## α-GeTe in R3m, at 1.5 GPa
r2SCAN meta-GGA results
ΔV/V: -4.336 %

## silicon disulfide in #154, at a pressure of 1.5 GPa
r2SCAN meta-GGA results
ΔV/V: -3.629 %

## otavite (cadmium carbonate) in #167, at a pressure of 1.5 GPa
r2SCAN meta-GGA results
ΔV/V: -1.441 %

## Cd3HgTe4 in R3m, at 2 GPa
HSE06 hybrid DFT results
ΔV/V: -4.414 %

## WMoO6 in R3m, at 8 GPa
HSE06 hybrid DFT results
ΔV/V: -4.801 %

## wurtzite AlP in P63mc, at 0.5 GPa
r2SCAN meta-GGA results
ΔV/V: -0.542 %

## ordered In0.4Al0.6P in #119, at a pressure of 2 GPa
HSE06 hybrid DFT results
ΔV/V: -2.302 %

## Si3C in #156, at a pressure of 6 GPa
r2SCAN meta-GGA results
ΔV/V: -4.613 %